EtNH2 adsorbed on bare Ru(0001) (adsorbed without dissociation, 0.99/nm²) was studied in vdW-DF2, where its shortest bond from adsorbate N to surface Ru equals 2.30 Å.

the gas-phase reaction SiCl(CH3)3 + cyclo[OSiH2OSiH2OSiH2OSiH2] → Si(CH3)3(OSiH2OSiH2OSiH2OSiH2Cl) (second reactant: a molecular model of a siloxane ring of four Si; surface modeled: silica) was studied in ωB97X-D3(BJ), where its Si-Cl distance (reacting bond in the first reactant) equals 2.08 Å, its Si-Cl Mayer bond order (reacting bond in the first reactant) equals 1.09, its Hirshfeld charge on the Si in the first reactant equals 0.39 e, its Si-O distance (reacting bond in the second reactant) equals 1.63 Å, its Si-O Mayer bond order (reacting bond in the second reactant) equals 1.12 and its Hirshfeld charge on the Si at the reaction site in the second reactant equals 0.5 e.

Within r2SCAN+rVV10, one N atom on free-standing pristine hexagonal bilayer SiO2 (remark: not checked against measurements) is found to have a further energy gain over its best ordinary site (at a site where it displaces an atom of the sheet, at coarser settings) of 0.26 eV.

Within scalar-relativistic CCSD(T), an isolated pair of neutral F and In atoms (lowest electronic state found, classical scattering by the repulsive part of the potential, by centre-of-mass energy) (remark: not checked against measurements) is found to have a momentum-transfer cross section (at 100 eV) of 3.20 Å², a momentum-transfer cross section (at 300 eV) of 1.88 Å², a momentum-transfer cross section (at 1000 eV) of 0.934 Å² and a momentum-transfer cross section (at 3000 eV) of 0.433 Å².

Within ωB97M-V//ωB97X-D3(BJ), the gas-phase electron-impact dissociative ionization TeO2Cl2 + e⁻ → Cl⁺ + TeO2Cl + 2e⁻ (remark: not checked against measurements) is found to have a thermochemical threshold energy at 0 K of 15.18 eV.

A vacancy of N in h-BN in P63/mmc (at the measured lattice, charge 0, spin 1/2, about Cs symmetry, nucleus: N with 3 B at 1.43 to 1.46 Å, 3.78 Å from the atom with the most spin, mean of 2 alike) was studied in r2SCAN on HSE06 geometries (remark: in a test radical the isotropic part was over 25% off the all-electron value), where its isotropic ¹⁴N hyperfine coupling a equals 4.06 MHz and its axial ¹⁴N hyperfine coupling b (A∥ = a + 2b) equals 0.88 MHz.

Magnesium replacing aluminum (MgAl) in AlCu in C2/m (Al(4i) site with dNN = 2.50 Å (to Cu), cell angle β = 125°) was studied in r2SCAN + defect scattering theory (remark: not checked against measurements), where its residual resistivity in the dilute limit (averaged over directions) equals 1.54 μΩ cm per at.%, its residual resistivity in the dilute limit (along a) equals 1.69 μΩ cm per at.%, its residual resistivity in the dilute limit (along b) equals 1.47 μΩ cm per at.% and its residual resistivity in the dilute limit (along c) equals 1.33 μΩ cm per at.%.

The reaction SiHCl(g) → SiHCl* (addition to dangling bonds; one Si atom bonds to the bare site) at a bare C atom on 4H-SiC (000-1) surface with the remaining sites H-covered (neighbouring C atom carrying H, lateral cell area 0.98 nm²) was studied in HSE06-D3(BJ)//r2SCAN+rVV10 (remark: not checked against measurements), where its reaction energy (from the separated reactants to the product) equals -3.31 eV.

The reaction triazole → C2H3N3* (with its ring open; triazole = 1,2,4-triazole) on bare W(110) (1.13 nm² cell) was studied in optB88-vdW//r2SCAN+rVV10 (remark: r2SCAN+rVV10 missed its lab check on barriers), where its activation barrier (from the adsorbed state) equals 0.19 eV and its transition-state energy (relative to the separated reactants) equals -1.86 eV.

Within B2GP-PLYP-D3(BJ)//ωB97X-D3(BJ), the gas-phase ion-pair formation e⁻ + PhEt → CH2Ph⁺ + CH3⁻ + e⁻ (parent molecule: ethylbenzene) (remark: not checked against measurements) is found to have a thermochemical threshold energy at 0 K of 10.40 eV.

Randomly placed interstitial N atoms in RhAl in Pm-3m (6.1 per 100 lattice sites) was studied in PBEsol (remark: a cell changed shape, which a film might not allow; not fully relaxed), where its density equals 7.96 g/cm³ and its volume change from the perfect crystal with as many sites (uncertain by 0.5 points or more) equals 4.7 %.

Within r2SCAN, antimony replacing sulfur (SbS) in zinc-blende cadmium sulfide (remark: this charge state isn't settled) is found to have a distance from the Sb atom to its nearest neighbour, Cd (charge +1) of 2.76 Å and a displacement of the Sb atom from the lattice site (charge +1) of 0.02 Å.

A free-standing 0.67 nm thick (111) film of Ir in Fm-3m (3 atomic layers, with 7.8 N atoms/nm² adsorbed in an ordered layer on the top face) was studied in r2SCAN (remark: the adsorbed layer is unstable against desorbing as molecules), where its height of N above the film's highest atom equals 1.15 Å and its shortest distance from adsorbed N to Ir equals 1.92 Å.

Interstitial carbon (C_i) diffusion in monoclinic zirconia in P21/c (path: the lowest for long-range travel along one line, charge +4) was studied in HSE06 (remark: a rival form or path lies close; not checked against measurements), where its lowest principal value of the saddle's elastic dipole less the ground state's orientation average (positive if it expands the crystal) equals -16.3 eV, its middle principal value of the saddle's elastic dipole less the ground state's orientation average (positive if it expands the crystal) equals -6.9 eV and its highest principal value of the saddle's elastic dipole less the ground state's orientation average (positive if it expands the crystal) equals 14.4 eV.

Cl at a vacancy trap on the Ru sublattice of ruthenium monosilicide in Pm-3m (6 Si and 2 Ru around the chlorine atom) was studied in r2SCAN+rVV10 on rescaled r2SCAN geometries (remark: not checked against measurements; the small cell strains the interstitial, raising its energy), where its binding energy of interstitial Cl to the vacancy (positive if they attract, without zero-point energy) equals 4.63 eV and its binding energy of interstitial Cl to the vacancy (positive if they attract, with zero-point energy from r2SCAN) equals 4.65 eV.

Within r2SCAN with HSE06 band edges, magnesium replacing hafnium (MgHf) in zircon-type hafnium silicate (chemical potentials referenced to the elemental phases) (remark: not checked against measurements) is found to have a formation energy with Fermi level in mid gap of 4.22 eV and a most stable charge with Fermi level in mid gap of -2 e.

Within r2SCAN+rVV10, H2Se adsorbate on a fluorinated m-HfO2(-111) slab, 18.3 F atoms/nm² (adsorbed without dissociation, 0.76/nm²) (remark: not checked against measurements; the surface is metastable, as it has a lower form; a bond of the surface opens) is found to have an adsorption energy (negative if bound) of -0.63 eV.

Within r2SCAN + transition-state theory with a kT/h prefactor, a C3≡Si• dangling bond near the Al2O3/4H-SiC(0001) interface (0.8 Å into the 4H-SiC from interface 1, the Si face, (0001), of 4H-SiC against Al2O3, total charge 0, reaction: Si• + H2O → Si-OH + H) (remark: one path at one site in one model; an end point may not be fully relaxed; more than one step, with one saddle converged; not checked against measurements) is found to have a log10 of the zero-point-corrected forward rate per second (at 125 °C) of 9.8 and a log10 of the zero-point-corrected forward rate per second (at 400 °C) of 11.3.

the exchange reaction C6H8O7 + [SiO(OH)3]⁻ ⇌ H2O + [Si(C6H6O7)(OH)3]⁻ in aq. solution (ligand, in any protonation state: citrate) was studied in ωB97M-V/SMD//B3LYP-D4 with 12 explicit outer waters plus a DLPNO-CCSD(T) correction found without them (remark: not checked against measurements, and ωB97M-V/SMD's mean absolute error on binding constants is 1.8 log units), where its log10 of the equilibrium constant at 25 °C equals 3.9.

The reaction Si4H10(g) → Si2H5* + Si2H5* (dissociative adsorption) at the two atoms of one dimer (bare Si and bare Si) on otherwise Cl-covered Si(001)-2×1 (2.36 nm² cell) was studied in transition-state theory on HSE06-D3(BJ)//r2SCAN+rVV10 with a ωB97M-V cluster correction (remark: r2SCAN+rVV10 missed its lab check on barriers; a lower path may exist), where its log10 of the rate of crossing the barrier in s⁻¹ (from the gas at 1 Torr, per free site, 400 °C) equals 0.2, its log10 of the rate of crossing the barrier in s⁻¹ (from the gas at 1 Torr, per free site, 600 °C) equals 0.2, its log10 of the rate of crossing the barrier in s⁻¹ (from the gas at 1 Torr, per free site, 800 °C) equals 0.2, its log10 of the rate of crossing the barrier in s⁻¹ (from the gas at 1 Torr, per free site, 1000 °C) equals 0.2, its log10 of the rate constant of crossing the barrier in s⁻¹ (from the adsorbed state, 400 °C) equals 6.0 and its log10 of the rate constant of crossing the barrier in s⁻¹ (from the adsorbed state, 600 °C) equals 7.5.

Within r2SCAN+rVV10//rev-vdW-DF2, the surface reaction COOH_ads → CO2_ads + H_ads on NiAl(110), Al/Ni termination (remark: not checked against measurements) is found to have a reaction energy (each species adsorbed separately) of -0.47 eV.

Within ωB97M-V//ωB97X-D3(BJ), the homogeneous gas reaction SiH2I2 + SiCl2 → SiH2ISiCl2I (bond insertion) is found to have a reaction enthalpy at 298 K of -132.5 kJ/mol, a Gibbs energy of reaction at 100 °C and 1 bar of -70.6 kJ/mol, a Gibbs energy of reaction at 200 °C and 1 bar of -53.2 kJ/mol, a Gibbs energy of reaction at 300 °C and 1 bar of -35.8 kJ/mol and a Gibbs energy of reaction at 400 °C and 1 bar of -18.5 kJ/mol.

Within HSE06 on r2SCAN geometries, a Zn atom (bonded to 4 O; 3.03 Å from the defect) at interstitial H (charge +1; as a hydroxyl; nearest metals Zn at 2.5 Å, In at 2.7 Å, Zn at 2.8 Å, Ga at 3.0 Å and Zn at 3.0 Å) in amorphous In-Ga-Zn oxide (In:Ga:Zn = 1:3:2) (remark: such values missed their lab check; a learned potential made the glass) is found to have a quadrupole coupling C_Q of ⁶⁷Zn of 19.5 MHz.

Within LDA, rutile TiO2 with 2 Al for Ti and 1 O vacancy in 16 formula units (lowest arrangement found, (100) film clamped to the lattice of RuO2, space group P1, the ideal rutile cell's axes) (remark: the same calculation in r2SCAN+rVV10 missed its lab check; the rutile cell can't hold a distortion that may lower it; the cell is polar, so this may be a frozen ferroelectric's response; r2SCAN+rVV10 missed a lab check of how strain shifts anatase's soft mode; undoped rutile TiO2 comes out much too soft) is found to have a soft-mode frequency along a of 53 cm-1, a soft-mode frequency along b of 53 cm-1, a soft-mode frequency along c of 92 cm-1, a soft-mode share of the ionic permittivity along a of 0.13, a soft-mode share of the ionic permittivity along b of 0.13 and a soft-mode share of the ionic permittivity along c of 0.24.